Computed values

Compound  Space group  Case  Method  Remark  Cleaving energy [J m⁻²]
vanadium diselenide  P-3m1  ultrathin sheet, 4L  PBE+D3(BJ)  not the ground state  0.62